Computed values

With r2SCAN, we obtain for TaMn₂ Laves phase an atomisation energy per atom of 4.88 eV per atom. With r2SCAN, we obtain for antifluorite dirubidium oxide (Fm3̄m, cubic) an atomisation energy per atom of 2.50 eV per atom. Experiment gives it a cohesive energy of 2.58 eV per atom (heats of formation). Calculations on layered lithium cobaltate (R3̄m, rhombohedral) with r2SCAN+rVV10 yield an atomisation energy per atom of 4.87 eV per atom. With r2SCAN+rVV10, we obtain for zinc-blende GaAs (F-43m) an atomisation energy per atom of 3.49 eV per atom. As measured, GaAs (F-43m) has a cohesive energy of 3.26 eV per atom (printed per chemical bond, four bonds per atom pair). Calculations on monoclinic WO2 (P21/c) with r2SCAN yield an atomisation energy per atom of 6.64 eV per atom. Measurements on it find a cohesive energy of 6.63 eV per atom (atomization enthalpy at 298 K, from measured heats, thermochemical cycle). Calculations on AlB2-type lutetium diboride (on the r2SCAN structure) with RPA yield an atomisation energy per atom of 5.73 eV per atom. With r2SCAN, we obtain for cerium hexaboride (Pm3̄m, cubic) an atomisation energy per atom of 6.44 eV per atom. With r2SCAN+rVV10, we obtain for tetragonal iron hemiboride an atomisation energy per atom of 5.64 eV per atom. Calculations on Mn₃B₄ (Immm, orthorhombic) with r2SCAN+rVV10 yield an atomisation energy per atom of 5.50 eV per atom. Calculations on spinel LiTi2O4 (Fd-3m) with r2SCAN+rVV10 yield an atomisation energy per atom of 6.41 eV per atom. With r2SCAN, we obtain for iron(II) metasilicate orthopyroxene an atomisation energy per atom of 5.89 eV per atom. Calculations on CsLaP4O12 (P21) with r2SCAN+rVV10 yield an atomisation energy per atom of 5.66 eV per atom. With r2SCAN, we obtain for W₅B₂₁ (P6₃/m, hexagonal) an atomisation energy per atom of 6.76 eV per atom. With r2SCAN, we obtain for calomel (dimercury dichloride) an atomisation energy per atom of 1.59 eV per atom. When it is measured, the cohesive energy is 631.21 kJ/mol for Hg2Cl2 (enthalpy of atomisation at 298 K). With r2SCAN, we obtain for marcasite-type osmium diphosphide (Pnnm, orthorhombic) an atomisation energy per atom of 5.55 eV per atom. Calculations on cobalt(II,III) sulfide (Fd3̄m, cubic) with r2SCAN yield an atomisation energy per atom of 4.25 eV per atom. With r2SCAN+rVV10, we obtain for NaYbP₂S₆ (P1̄, triclinic) an atomisation energy per atom of 3.88 eV per atom. Calculations on ZrO2 (P42/nmc) with r2SCAN yield an atomisation energy per atom of 7.51 eV per atom. Measurements on ZrO2 (monoclinic, P21/c) find a cohesive energy of 7.63 eV per atom (atomization enthalpy at 298 K, thermochemical cycle). Calculations on HgIn₂Te₄ (I4̄2m, tetragonal) with r2SCAN+rVV10 yield an atomisation energy per atom of 2.67 eV per atom. With r2SCAN+rVV10, we obtain for γ-tritin tetranitride an atomisation energy per atom of 4.24 eV per atom. With r2SCAN, we obtain for Cs₂Ag₂TiS₄ (P4₂/mcm, tetragonal) an atomisation energy per atom of 3.81 eV per atom. Calculations on CsCuS6 (P-1) with r2SCAN yield an atomisation energy per atom of 3.18 eV per atom. With diffusion Monte Carlo, we obtain for cubic dirubidium sulfide (on the r2SCAN+rVV10 structure) an atomisation energy per atom of 2.74 eV per atom. In the lab, Rb2S (Fm-3m) shows a cohesive energy of 191.1 kcal/mol (experimental atomization energy per formula unit). With r2SCAN, we obtain for Ce₃Ga₃Ge₂O₁₀S₃ (P6̄2c, hexagonal) an atomisation energy per atom of 5.48 eV per atom.